Formula & System & Method & Remark & Result \\
\hline
Pca2_1 Hf$_{0.5}$Zr$_{0.5}$O$_{2}$ (101) slab in vacuum (6 cation layers) & polar axis c, Hf and Zr in alternate planes, bare & one-shot HSE06 on r2SCAN+rVV10 orbitals and geometries & this method missed its lab check; the k-mesh can miss a band edge & ionization energy from the bulk VBM at the positive polar surface 7.30 eV; bulk-based ionization potential (IP) of the negative polar face 8.21 eV \\
freestanding ($\bar{1}$11)-oriented monoclinic ZrO$_{2}$ (P21/c) thin film with a thickness of 6 cation layers & 2×1 cell, bare & r2SCAN+rVV10 & the same calculation in HSE06 missed its lab check; the k-mesh can miss a band edge & ionisation energy I from bulk E$_{v}$ (mean of top and bottom faces) 7.17 eV \\
a free-standing (111) film of 5 cation layers cut from polar orthorhombic (Pca21) HfO2 & polar axis c, bare & one-shot HSE06 on r2SCAN+rVV10 orbitals and geometries & not checked against measurements; the k-mesh can miss a band edge & ionisation energy of the positively polarised face 5.76 eV; IP on the negative side of the polarization 7.99 eV; electron affinity E$_{vac}$ − E$_{C}$ on the side with positive bound polarization charge 1.77 eV; P− surface electron affinity 4.00 eV; calculated bandgap energy (counting any surface states) 4.0 eV \\